According to scalar-relativistic r2SCAN, an isolated pair of neutral Sc and In atoms (lowest electronic state found) has a highest occupied orbital energy (2.2 Å apart) of -3.38 eV, a highest occupied orbital energy (2.4 Å apart) of -3.86 eV and a highest occupied orbital energy (2.6 Å apart) of -3.90 eV.